BEEF-vdW on rescaled rev-vdW-DF2 geometries run on Si diffusion into the Al-terminated θ-CuAl2(001) surface, 1.4 Si nm⁻², incorporation from the most stable surface site into the most stable subsurface site (2.15–5 Å deep) (remark: not checked against measurements; the saddle leads to a state with a displaced host atom) finished: overall classical barrier height (ZPE excluded) = 1.93 eV
ωB97M-V/SMD//B3LYP-D4 run on acid hydrolysis of the Si–N bond in the silicon nitride cluster model Si(OH)3-NHSiH3 by H3O⁺ in aqueous solution, 4 additional explicit water molecules, 1 M etchant, associative mechanism (remark: this method missed its lab check) finished: G(reactant complex) − G(separated reactants) at 25 °C = 18.0 kJ mol⁻¹, Gibbs free energy change at 25 °C from the separated reactants to transition state 1 (Si-O bond-forming step) = 31.3 kJ mol⁻¹, relative Gibbs energy of intermediate 1 (adduct, 25 °C, separated reactants = 0) = 9.8 kJ mol⁻¹, relative Gibbs energy of the adduct INT2 (25 °C, separated reactants as zero) = 29.5 kJ mol⁻¹, G_rel of the 3rd TS (Si-N bond-breaking step, T = 25 °C, zero at isolated reactants) = 33.5 kJ mol⁻¹, free energy of the product complex with respect to the isolated reactants at 25 °C = -35.2 kJ mol⁻¹
HSE06 on r²SCAN geometries run on non-crystalline In-Ga oxide of metal composition In:Ga = 3:1, Ga atom (bonded to 4 O; to 5 O without the defect; 2.35 Å from the defect) at an O vacancy (charge 0; the missing O was bonded to 2 In and 2 Ga; nearest metals Ga at 1.7 Å, In at 2.3 Å, Ga at 2.4 Å, In at 2.5 Å and Ga at 3.5 Å) (remark: such values missed their lab check; a learned potential made the glass; the structure isn't a minimum in HSE06; it may ionize in a larger cell) finished: NQCC C_Q for Ga-71 = 16.6 MHz
optB88-vdW//rev-vdW-DF2 run on O3 on the (100) surface of rhodium (remark: the same calculation in rev-vdW-DF2 missed its lab check on binding energies; a stray imaginary mode, so a lower structure may lie near; some starts fell apart, so it may be short-lived) finished: free energy of adsorption with harmonic vibrational contributions at 200 °C and 10 Pa = -2.04 eV, free energy of adsorption with harmonic vibrational contributions at 300 °C and 10 Pa = -1.80 eV, free energy of adsorption with harmonic vibrational contributions at 400 °C and 10 Pa = -1.56 eV
r²SCAN ΔSCF run on orthorhombic Hf0.5Zr0.5O2 MIM structure (W(001) electrodes, O excess of 6.0 atoms/nm²), Hf atom (bonded to 6 O at 2.01 to 2.20 Å and 1 H at 2.30 Å; bonded to the added H; 3.0 Å into the orthorhombic Hf0.5Zr0.5O2 from the electrode's outer plane that the polarization points away from) at interstitial H (0.9 Å outside the electrode's outer plane that the polarization points away from) in a stack (remark: atoms' shifts narrowly missed their lab check; one small model of the interface; the stack has a lower, rebuilt form; the oxide's binding energies are probably too high) finished: shift in Hf 4f core-electron binding energy (CEBE) on going from HfF4 gas (vacuum-level zero) to the solid (Fermi-level zero) = -8.60 eV
DD-PBE0 on HSE06 geometries run on rutile (TiO2), Ti-site Ru (Ru_Ti), charge +1, spin 3/2, about D2h symmetry, nucleus: Ti with 6 O at 1.90 to 2.00 Å, 3.01 Å from the atom with the most spin, mean of 2 alike (remark: not checked against measurements) finished: nuclear quadrupole coupling constant C_Q of ⁴⁷Ti = -15.8 MHz
r²SCAN on r²SCAN+rVV10 geometries run on amorphous Zr2Al2O7, reaction Zr-O + HBr → Zr-Br + H-O of one molecule with one Zr-O bond, at one 2.17 Å bond picked as typical, with the attacked Zr bonded to 8 O, and the leaving O to 1 Al and 2 Zr at angles of 97° and 112° to the bond (remark: the same calculation in r2SCAN+rVV10 missed its lab check on reaction energies; a learned potential made the glass; other bonds change too; the search is unsure in glasses with a metal; the molecule splits at another bond first; the attacked bond doesn't fully break) finished: product-state energy with the free molecule plus empty glass as the zero of energy (negative = more stable) = 2.84 eV
HISS run on SiO2 on Si0.75Ge0.25(110) with the in-plane lattice parameter of the Si0.75Ge0.25 fixed to that of Si, Si dangling bond (backed by three Si, a centre of the Pb family) with N in place of the Si near the interface, at a depth of 1.0 Å in the Si0.75Ge0.25 from interface 1 (remark: one site in one model; one charge is only metastable; the same calculation in HSE06 missed its lab check) finished: defect transition level (0/-2) above E_V of Si0.75Ge0.25 = 1.88 eV